Crystal & Symmetry & System & Method & Remark & ΔE$_f$ [eV] \\
\hline
Hf$_2$V$_3$Pt & R-3m, rhombohedral & neutral Pt on the Hf site, 24-atom cell, from the pure elements & r²SCAN+rVV10+SOC & - & 0.56 \\
La$_3$Cu$_4$P$_4$O$_2$ & I4/mmm, tetragonal & neutral Cu on the P site (4-fold site), 26-atom cell, from the pure elements & HSE06 & doubtful: it includes the strain energy of another functional's geometry & 1.59 \\
Ra2AsI & R-3m & neutral I interstitial, 28-atom cell, from the pure elements & rev-vdW-DF2 & doubtful: it includes the strain energy of another functional's geometry & -0.58 \\
PdAu7Ag4 & P-1 & neutral Au vacancy (site 3 of 4), 24-atom cell, from the pure elements & PET-OMAD-S (machine-learned potential) & - & 0.92 \\
ordered In$_{1.5}$Al$_{0.5}$O$_3$ & P-6m2, hexagonal & neutral Al on the In site (5-fold site), 30-atom cell, from the pure elements & PBEsol & - & -4.44 \\
Hg2Zn2OF6 & Fd-3m & neutral O interstitial, 44-atom cell, from the pure elements & SevenNet-0 (machine-learned potential) & - & 0.96 \\
Au$_{14}$ZnIn & P4/mmm, tetragonal & neutral H interstitial, 32-atom cell, from the pure elements & SevenNet-0 (machine-learned potential) & - & 0.57 \\
Ti$_5$O & C2/c, monoclinic & neutral N interstitial, 36-atom cell, Ti-rich & r²SCAN+D3(BJ)-ATM & doubtful: it includes the strain energy of another functional's geometry & -4.26 \\